Calculated properties

Ti$_{2}$NbPd$_{8}$ (C2/m, #12), (001) surface, 12.0 Å film / HSE (remark: doubtful: it includes the strain energy of another functional's geometry) / E$_{surf}$ 1.84 J m⁻²
BeCdZn$_{2}$S$_{4}$ (Cm, #8), phosphorus substitutional on sulfur (site 1 of 8), 1 in 16 / r²SCAN (remark: doubtful: the moment doesn't fit the electron count, so bands are partly filled on this k-mesh) / net spin magnetic moment per cell 0.778 μB / highest spin magnetic moment among all atomic sites 0.269 μB
BNbO4 (F-43m), (110) surface, 5.4 Å film / GGA-PBEsol / VBM depth below vacuum 5.24 eV
PtN2 (Pa-3), W substituting for Pt, 1 in 8 / HSE / theoretical energy of the lowest unoccupied state relative to the highest occupied state 0.000 eV / net spin magnetic moment per cell 2 μB / highest spin magnetic moment among all atomic sites 1.623 μB
YScIrNi (F-43m, #216), neutral antisite nickel on the iridium sublattice, 32-atom cell / GGA-PBEsol / density of states within about 0.4 eV of the Fermi energy 0.590 states/eV per atom
SnZrBr6 (R-3) / DFT-LDA / conduction-band effective mass 0.52 mₑ
YAgPd$_{6}$O$_{8}$ (Pm-3, #200), neutral oxygen self-interstitial, 32-atom cell, from the pure elements / r²SCAN / E$_{f}$ 2.64 eV
Bi$_{2}$S$_{3}$ (P-1, #2), neutral missing sulfur atom (6-fold site), 30-atom cell, Bi-rich / MACE-MPA-0 (machine-learned potential) / E$_{f}$ 1.27 eV
Zr$_{9}$Si$_{15}$Ge$_{2}$C$_{22}$ (Cm, #8), far pair / SCAN+rVV10 (remark: doubtful: it includes the strain energy of another functional's geometry) / pair binding energy (negative = bound) -1.089 eV
InAlTe3 (P21/c), (100) surface, 12.4 Å film / r²SCAN+D4 / CBM depth below vacuum 4.44 eV
TaNb7P8 (Cmm2), neutral Ta-on-Nb antisite (site 3 of 4), 32-atom cell, from the pure elements / HSE (remark: doubtful: it includes the strain energy of another functional's geometry) / E$_{f}$ 0.15 eV
Mg$_{3}$RhPt$_{2}$ (P-3m1, #164), neutral missing rhodium atom, 48-atom cell, from the pure elements / OFR2 (remark: doubtful: it includes the strain energy of another functional's geometry) / E$_{f}$ 0.87 eV